magnesium sulfide (MgS) in P63mc, hexagonal, (10-10) slab, 7.0 Å thick layer by PBE => mean nearest-neighbor separation 2.397 Å, film thickness t from the outermost nuclear positions 9.110 Å, shortest interatomic contact 2.369 Å
ZrTiSi2, film with its surfaces parallel to the (100) planes, thickness ≈ 7 Å, indices referred to the ordered cell, Hf substituted for the outermost Ti by PBEsol => mean nearest-neighbor separation 2.510 Å, separation of the outermost nuclei along the surface normal 5.748 Å, distance from a substituent to the closest unsubstituted atom of the slab 2.592 Å
rock-salt zirconium nitride in Fm-3m, cubic, (1 1 0) slab, 19.3 Å thick layer by PBEsol => mean nearest-neighbor separation 2.231 Å, film thickness t from the outermost nuclear positions 17.52 Å, shortest interatomic contact 2.148 Å
copper (Cu) in Fm-3m, cubic, (1 1 0) slab, 8.9 Å thick layer by PBEsol => mean nearest-neighbor separation 2.468 Å, film thickness t from the outermost nuclear positions 7.412 Å, shortest interatomic contact 2.452 Å
Hf2Ti2C3N in R-3m, rhombohedral, (11-20) slab, 6.3 Å thick layer by PBEsol => mean nearest-neighbor separation 2.050 Å, film thickness t from the outermost nuclear positions 4.779 Å, shortest interatomic contact 1.963 Å
rhombohedral scandium fluoride in R-3c, rhombohedral by PBE (remark: doubtful) => mean nearest-neighbor separation 2.029 Å
BaFe2S4 in I4/m, tetragonal, (1 0 0) slab, 7.3 Å thick layer by LDA (remark: doubtful) => mean nearest-neighbor separation 2.219 Å, film thickness t from the outermost nuclear positions 6.703 Å, shortest interatomic contact 2.064 Å
LaMnRuSi2 in I-4m2, tetragonal, (1 0 0) slab, 6.1 Å thick layer by PBEsol => mean nearest-neighbor separation 2.509 Å, film thickness t from the outermost nuclear positions 4.169 Å, shortest interatomic contact 2.304 Å
L10 NiFe in P4/mmm, (101) surface, 16.5 Å film by PBE => mean nearest-neighbor separation 2.492 Å, film thickness t from the outermost nuclear positions 14.35 Å, shortest interatomic contact 2.473 Å
ZrNiSi2 in Pmn21, (100) surface, 7.7 Å film by PBEsol => mean nearest-neighbor separation 2.408 Å, film thickness t from the outermost nuclear positions 6.027 Å, shortest interatomic contact 2.280 Å
MgZnO2 in R-3m, (10-10) surface, 5.3 Å film by PBE => mean nearest-neighbor separation 1.924 Å, film thickness t from the outermost nuclear positions 5.773 Å, shortest interatomic contact 1.868 Å
InAl2P3 in Imm2, orthorhombic, (0 1 0) slab, 17.8 Å thick layer by PBEsol => mean nearest-neighbor separation 2.383 Å, film thickness t from the outermost nuclear positions 16.45 Å, shortest interatomic contact 2.334 Å
Mg2HgZnSe4 in Cm, monoclinic, (0 1 0) slab, 6.3 Å thick layer by PBEsol => mean nearest-neighbor separation 2.482 Å, film thickness t from the outermost nuclear positions 4.630 Å, shortest interatomic contact 2.371 Å
orthorhombic PtSi in Pnma, (001) surface, 11.9 Å film by PBEsol => mean nearest-neighbor separation 2.405 Å, film thickness t from the outermost nuclear positions 10.85 Å, shortest interatomic contact 2.367 Å
HfGeTe4 in Cmc21, (110) surface, 11.5 Å film by PBEsol => mean nearest-neighbor separation 2.719 Å, film thickness t from the outermost nuclear positions 11.37 Å, shortest interatomic contact 2.571 Å
L12 TiPt3 in Pm-3m, (111) surface, 6.8 Å film by r²SCAN => mean nearest-neighbor separation 2.702 Å, film thickness t from the outermost nuclear positions 4.471 Å, shortest interatomic contact 2.694 Å
Zr2TiNbN4 in C2/m, monoclinic, (0 1 0) slab, 7.9 Å thick layer by PBE => mean nearest-neighbor separation 2.098 Å, film thickness t from the outermost nuclear positions 6.218 Å, shortest interatomic contact 1.980 Å
VPtNi in Imm2, orthorhombic, (1 0 0) slab, 6.6 Å thick layer by PBEsol => mean nearest-neighbor separation 2.461 Å, film thickness t from the outermost nuclear positions 5.249 Å, shortest interatomic contact 2.408 Å
PtNiGeSi in P4mm, tetragonal, (1 1 0) slab, 7.0 Å thick layer by PBEsol => mean nearest-neighbor separation 2.417 Å, film thickness t from the outermost nuclear positions 4.802 Å, shortest interatomic contact 2.363 Å
Al5P2As3 in R3m, rhombohedral, (11-20) slab, 8.0 Å thick layer by PBE => mean nearest-neighbor separation 2.401 Å, film thickness t from the outermost nuclear positions 6.620 Å, shortest interatomic contact 2.334 Å
Bi2Sb2Se3STe2 in Pm, monoclinic, freestanding sheet, 2L by PBE+D3(BJ) => mean nearest-neighbor separation 2.846 Å, separation of the outermost nuclei along the surface normal 16.89 Å, mean interlayer distance 9.629 Å
Pd3In, film with its surfaces parallel to the (100) planes, ~8 Å slab cut parallel to {110} of the tetragonal parent structure, with Tl occupying the outermost In sites by PBEsol => mean nearest-neighbor separation 2.732 Å, separation of the outermost nuclei along the surface normal 6.440 Å, distance from a substituent to the closest unsubstituted atom of the slab 2.778 Å
Cu2WS2Se2 in Fmm2, orthorhombic, freestanding sheet, 1L by PBE+D3(BJ) => mean nearest-neighbor separation 2.299 Å, separation of the outermost nuclei along the surface normal 2.741 Å, unit cell dimension a 7.595 Å, b-axis lattice constant 7.862 Å
zinc-blende aluminum phosphide in F-43m, cubic, (1 1 0) slab, 3.9 Å thick layer by PBE => mean nearest-neighbor separation 2.303 Å, film thickness t from the outermost nuclear positions 2.307 Å, shortest interatomic contact 2.303 Å
orthorhombic nickel germanide in Pnma, orthorhombic, (0 0 1) slab, 8.8 Å thick layer by PBE => mean nearest-neighbor separation 2.367 Å, film thickness t from the outermost nuclear positions 7.649 Å, shortest interatomic contact 2.354 Å
Ni3Sn4 in C2/m, monoclinic, (1 1 0) slab, 3.9 Å thick layer by PBE => mean nearest-neighbor separation 2.540 Å, film thickness t from the outermost nuclear positions 2.764 Å, shortest interatomic contact 2.473 Å
Cu3In2AlO6 in C2/m, (100) surface, 14.3 Å film by PBE => mean nearest-neighbor separation 1.892 Å, film thickness t from the outermost nuclear positions 13.64 Å, shortest interatomic contact 1.807 Å
Pt2GeSi in Pmn21, (100) surface, 5.5 Å film by PBE => mean nearest-neighbor separation 2.426 Å, film thickness t from the outermost nuclear positions 3.857 Å, shortest interatomic contact 2.385 Å
gold(III) sulfide (Au2S3) in Fdd2, orthorhombic, (0 1 0) slab, 7.2 Å thick layer by PBE => mean nearest-neighbor separation 2.324 Å, film thickness t from the outermost nuclear positions 6.722 Å, shortest interatomic contact 2.214 Å
NiCu3 in Pmmm, orthorhombic, (1 1 0) slab, 8.2 Å thick layer by PBEsol => mean nearest-neighbor separation 2.465 Å, film thickness t from the outermost nuclear positions 6.166 Å, shortest interatomic contact 2.424 Å
monoclinic ZrO2 in P21/c, (010) surface, 7.9 Å film by PBE => mean nearest-neighbor separation 2.028 Å, film thickness t from the outermost nuclear positions 6.835 Å, shortest interatomic contact 1.933 Å
potassium metaantimonate (KSbO3) in R-3, rhombohedral, (11-20) slab, 11.0 Å thick layer by PBE => mean nearest-neighbor separation 2.118 Å, film thickness t from the outermost nuclear positions 10.83 Å, shortest interatomic contact 1.866 Å